DFT (r2SCAN) gives ε-NiIn (P6/mmm) an electron–phonon coupling constant times mean square phonon energy (r2SCAN, including any spin–orbit correction) of 57 meV² and an α²F-weighted log-average phonon energy from r2SCAN, including any correction for SOC of 15.3 meV.